Co(0001) (clean surface), C atom (in C2H6N; bonded to 3 H and N; one of 2 alike) of the adsorbed product of the step SiMe3* → SiMe2* + Me* (earlier: SiMe3(NMe2) dissociates at its bond to NMe2), adsorption density 1.19 nm⁻² by RPBE ΔSCF on r²SCAN+rVV10 geometries (remark: not checked against measurements; the product may have lower forms) → core-level C 1s binding-energy shift (relative to C bonded to 3 H and N in gaseous SiMe3(NMe2), after adding the adsorbate-free surface's work function) -1.20 eV
gas-phase electron-impact dissociative ionization MoO2Br + e⁻ → O⁺ + MoOBr + 2e⁻ by r²SCAN-D4//ωB97X-D3(BJ) (remark: not checked against measurements) → thermochemical threshold energy at 0 K 20.16 eV
bare (10-10) surface of wurtzite ZnO, reaction Hf(NMe2)4 → Hf(NMe2)3* + NMe2* (dissociative adsorption), 1.34 nm² slab cell by r²SCAN+rVV10 (remark: crowded by its periodic images; the saddle covers only a later part of the step) → Bader charge of the reacting Zn atom at the transition state 1.22 e, Bader charge of the reacting O atom at the transition state -1.31 e, Bader charge of the reacting Hf atom at the transition state 2.53 e, Bader charge of the reacting N atom at the transition state -1.18 e
cleavage of the SBr–F bond in gas-phase SFBr by r²SCAN-D4//ωB97X-D3(BJ) (remark: not checked against measurements) → bond dissociation energy at 0 K 3.41 eV
CF2 adsorbed on Ge(100)-(2×1), with one H on each dimer atom, coverage 0.78 per nm², intact by r²SCAN+rVV10 (remark: at best metastable, as a reacted form is lower in r2SCAN+rVV10) → deformation energy of the surface 0.53 eV, deformation energy of the adsorbate 0.07 eV, interaction energy of the deformed adsorbate and surface -0.95 eV, nonlocal dispersion term of the adsorption energy -0.15 eV, zero-point energy change on adsorption 0.06 eV, highest harmonic wavenumber of the adsorbate 1172 cm-1
Ba-doped polar orthorhombic Hf0.5Zr0.5O2 (Pca2₁) with Ba on 3.12% of cation sites and charge-compensating vacancies on 1.56% of O sites, (001) film with ε_xx = ε_yy = -3% in the film plane, one quasirandom Zr16Hf15BaO63 supercell, monodomain, index 1 for the long axis, index 3 for the polarization direction relative to fluorite by PBEsol (remark: not checked against measurements) → elastic constant C11 439 GPa, elastic constant C22 350 GPa, elastic constant C33 388 GPa, elastic constant C23 144 GPa, elastic constant C13 142 GPa, elastic constant C12 200 GPa
bare W(110) slab, reaction C4H10O3P* + H2O → BuPO3H2 + OH* at a full inhibitor layer of butylphosphonic acid (bound by BuPO3H2 → PC4H10O3* + ½ H2; 5.4 per nm²), at a gas pressure of 10 Pa, in a 1.48 nm² simulation cell by transition-state theory on optB88-vdW//r²SCAN+rVV10 (remark: r2SCAN+rVV10 missed its lab check on layers' densities and losses; other bonds change too) → log10 of the reverse rate constant in s⁻¹ (250 °C) 10.7, Arrhenius activation energy of desorption of the gaseous product (250 °C) 1.05 eV, log10 of the rate constant of desorption of the gaseous product in s⁻¹ (250 °C) 12.7
the reaction SiHOC(CH3)(CHC(CH3)(O))* → SiOC(CH3)(CHC(CH3)(O))* + H* on Ni/Si-terminated NiSi(111) by optB88-vdW//rev-vdW-DF2 (remark: the same calculation in rev-vdW-DF2 missed its lab check; the saddle has no imaginary mode on a rigid slab; the saddle is mainly another motion than the bond's breaking) → activation barrier from the adsorbed reactant 0.71 eV
L21 Cu2ScAl by PBEsol + Boltzmann transport (remark: the same calculation in r2SCAN missed its lab check) → phonon-limited resistivity at 295 K 13.7 μΩ cm, phonon-limited resistivity at 373 K 17.7 μΩ cm, phonon-limited resistivity at 673 K 32.5 μΩ cm
cubic BAs in F-43m, #216, undissociated screw dislocation, Burgers vector 1/2⟨110⟩, line along ⟨110⟩, core structure: glide set, reconstructed with a double period, dipole array with cores 17 Å apart by r2SCAN (remark: not checked against measurements) → core energy (core radius b) 0.673 eV/Å, line energy (core and elastic parts) 1.456 eV/Å, prelogarithmic elastic factor 0.751 eV/Å, excess volume per unit length 2.8 Å³/Å
free-standing rutile (P42/mnm) TiO2(110) slab with 4 cation layers, 2 adsorbed HF per face in a 2×1 cell (38 Å²) by LDA on r²SCAN+rVV10 geometries (remark: not checked against measurements) → surface energy (mean of both faces, relative to the crystal and free HF at 0 K) -0.50 J/m2, energy change from the bare film (per HF taken up, negative if favorable) -1.520 eV
single Br atom on free-standing single-layer 1H-WS2 with a monovacancy in the upper S plane, where it lands from below by r²SCAN+rVV10 → computed gap between the filled and empty levels at Γ (in a periodic sheet of 80 atoms) 0.84 eV
gas-phase reaction Ag(iPr-amd) + H2O → Ag(OH) + HiPr-amd, iPr-amd: N,N'-diisopropylacetamidinato by transition-state theory on ωB97M(2)//PBE0-D3(BJ) (remark: not checked against measurements; the saddle lies below the separated products; the reactants first form a complex; the barrier from the reactants' complex may be much higher) → log10 of the rate per molecule in s⁻¹ under 100 Pa of the co-reactant (200 °C) 1.5, log10 of the rate per molecule in s⁻¹ under 100 Pa of the co-reactant (300 °C) 2.6, log10 of the rate per molecule in s⁻¹ under 100 Pa of the co-reactant (400 °C) 3.4
amorphous indium gallium oxide with an atomic In:Ga ratio of 1:5, In atom (neighbours O at 2.05, 2.12, 2.14, 2.19, 2.42 and 2.52 Å; nearest metal Ga at 2.95 Å; 4.65 Å from the defect) at an O vacancy (charge +1; the missing O was bonded to 3 Ga; nearest metals Ga at 1.7 Å, Ga at 1.8 Å, Ga at 2.3 Å, Ga at 2.7 Å and Ga at 3.4 Å) by LAK on r²SCAN geometries (remark: a learned potential made the glass; the structure isn't a minimum in HSE06; this form is never the stable one in HSE06) → net s spin on the atom (in its PAW sphere) 0.001 electrons, net p spin on the atom (in its PAW sphere) 0.003 electrons, net d spin on the atom (in its PAW sphere) 0.002 electrons
gaseous AlMe(nPr), name: methyl(propyl)aluminium by r²SCAN-D4//ωB97X-D3(BJ) (remark: not checked against measurements) → vertical ionization energy 6.86 eV, vertical electron affinity 0.41 eV, adiabatic electron affinity 0.82 eV, anion vertical detachment energy 1.03 eV
the reaction CH3OH* → CH3* + OH* on Mo(110) precovered with 6.2 Br per nm², 1.12 nm² cell by rev-vdW-DF2 (remark: not checked against measurements) → reaction energy (each species adsorbed separately) -1.37 eV
amorphous InGaZnO4 (cooled at 3 K/ps), In atom (neighbours O at 2.10, 2.11, 2.17, 2.17 and 2.35 Å; H at 2.17 Å; nearest metal Zn at 3.08 Å; 2.17 Å from the defect) at an O vacancy holding one H (charge 0; as H on metal; the missing O was bonded to 2 In, 1 Ga and 1 Zn; nearest metals Zn at 1.9 Å, Ga at 1.9 Å, In at 2.0 Å, In at 2.4 Å and Zn at 3.2 Å) by HSE06 on r²SCAN geometries (remark: a learned potential made the glass; it may ionize in a larger cell; this form is never the stable one in HSE06) → net s spin on the atom (in its PAW sphere) 0.003 electrons, net p spin on the atom (in its PAW sphere) 0.005 electrons, net d spin on the atom (in its PAW sphere) 0.004 electrons
bare Cu(111) slab, trichloro(cyclopentadienyl)hafnium adsorbed on a full inhibitor layer of butanethiol (bound by BuSH → C4H9S* + ½ H2; 6.1 per nm²), at a gas pressure of 10 Pa, in a 1.48 nm² simulation cell by transition-state theory on r²SCAN+rVV10 (remark: not checked against measurements; with estimated vibrations) → log10 of the equilibrium fractional coverage by the intact molecule, ignoring reactions (250 °C) -11.3
pristine InP(110) surface, etch step *In + *PH2 + HCl(g) → *In-Cl + PH3(g) (HCl turning PH2 into PH3; once the site has reacted with 2 HCl), lateral cell area of 1.47 nm² by transition-state theory on RPBE//r²SCAN+rVV10 (remark: not checked against measurements; a higher saddle may lie on the way; the barrier may be largely the molecule's release from another site; the reference surface relaxed to a lower form) → log10 of the rate of crossing the barrier in s⁻¹ (from the gas at 1 Torr, per free site, 25 °C) -5.7, log10 of the rate of crossing the barrier in s⁻¹ (from the gas at 1 Torr, per free site, 250 °C) -2.4, log10 of the rate of crossing the barrier in s⁻¹ (from the gas at 1 Torr, per free site, 600 °C) -0.6
Ga2O3 in the amorphous phase, Ga atom (bonded to 4 O; 3.36 Å from the defect) at interstitial H (charge -1; as H on metal; nearest metals Ga at 1.5 Å, Ga at 2.9 Å, Ga at 2.9 Å, Ga at 3.0 Å and Ga at 3.3 Å) by LAK on r²SCAN geometries (remark: such values missed their lab check; a learned potential made the glass; usually not the lowest form at this charge; the sign means little, as η is near 1) → quadrupole coupling C_Q of ⁷¹Ga 29.3 MHz
the gas-phase dissociative ionization e⁻ + Ti(O)H2 → Ti(O)H⁺ + H + 2 e⁻ by ωB97M-V//ωB97X-D3(BJ) (remark: not checked against measurements) → thermochemical threshold energy at 0 K 10.32 eV
hexagonal GeO2, hydrogen interstitial defect neighboring an oxygen vacancy (H_i–V_O), charge state +1 by r2SCAN (remark: the vacancy's electrons may be shared out unevenly) → Bader charge of O (one atom 3.9 Å from the defect's centre) -1.24 e, Bader charge of O (one atom 4.2 Å from the defect's centre) -1.27 e, Bader charge of O (one atom 4.4 Å from the defect's centre) -1.26 e
gas-phase ion-pair formation e⁻ + GeMeCl → GeMe⁺ + Cl⁻ + e⁻ by CCSD(T)//ωB97X-D3(BJ) (remark: not checked against measurements) → thermochemical threshold energy at 0 K 7.61 eV
polar orthorhombic ZrO2 whose cation sites are 12.5% Y and 6.25% Si, with 3.12% of the O sites vacant to compensate, zero external stress, random alloy modelled by one Zr26Y4Si2O62 SQS by HSE06 on r²SCAN+rVV10 geometries (remark: not checked against measurements) → computed band gap (counting any defect levels) 5.34 eV